DFT results

| compound | symmetry | case | method | remark | result |
|---|---|---|---|---|---|
| GeSiO4 | C222_1 | (110)-oriented surface, 15.0-Å-thick slab | HSE06@PBE | - | CBM depth below vacuum 3.8 eV |
| NaAg2In3S6 (sodium silver indium sulfide) | C2/m | - | GGA-PBEsol | - | theoretical density 5.471 g/cm³; mean nearest-neighbour (NN) spacing 2.625 angstrom; lattice parameter along the a axis 6.528 angstrom; cell parameter along the b axis 11.28 angstrom; lattice parameter c 6.728 angstrom; angle β between the conventional lattice vectors a and c 108.1 ° |
| A15 triniobium aluminide | - | hafnium on the niobium site (Hf_{Nb}), 1 out of 24 | GGA-PBEsol | - | substitution energy 0.1 eV |
| Na3Y3Se2S4 | P-1 | - | GGA-PBEsol | - | vL (polycrystal) 4.775 km s⁻¹; transverse sound velocity vt of the polycrystalline aggregate 2.819 km s⁻¹; elastic Debye temperature θD 326.8 K |
| In2PAs | R3m | (11-20)-oriented surface, 6.4-Å-thick slab | r²SCAN | - | theoretical smallest valence-to-conduction band gap at the same k-point 1.160 eV |
| stishovite (silicon dioxide) | - | aluminum on the silicon site (Al_{Si}), 1 out of 16 | PBEsol+D3(BJ) | doubtful: it includes the strain energy of another functional's geometry | substitution energy 1.1 eV |
| MgZnF4 (magnesium zinc fluoride) | P-42_1m | - | GGA-PBE | without LO-TO splitting | highest Γ-point phonon frequency 492 1/cm |
| In3AlGa2Se4Te2 | - | sheet | GGA-PBEsol | - | direction-averaged hole mass mh (harmonic mean) 0.249 m_0; E_mix (reference: In3Ga3Se4Te2 and In3Al3Se4Te2 sheets of the same type) -3.018 meV/atom |
| TaMoN2 (tantalum molybdenum nitride) | P-3m1 | (10-10)-oriented surface, 7.4-Å-thick slab | GGA-PBE | doubtful: it includes the strain energy of another functional's geometry | E_surf 2.1 J m⁻² |
| TaMo2N3 (tantalum molybdenum nitride) | Pmm2 | neutral antisite molybdenum on the tantalum sublattice (Mo_{Ta}), 24-atom supercell, elemental reference states | SCAN | doubtful: it includes the strain energy of another functional's geometry | formation energy E_f 1.8 eV |
| WMoP3As | Cm | neutral As-on-Mo antisite, 36-atom cell | GGA-PBEsol | - | mean outward NN displacement Δr around the defect 0.079 angstrom; maximum displacement of a host atom from its unrelaxed position 0.242 angstrom |
| tantalum hemicarbide (Ta2C) | - | slab cut parallel to the (10-10) plane, approx. thickness 8 Å, W instead of the outermost Ta | GGA-PBEsol | - | mean nearest-neighbour (NN) spacing 2.117 angstrom; thickness between the outermost atoms 6.386 angstrom; nearest-neighbour distance from a substitution site to the rest of the slab 2.037 angstrom |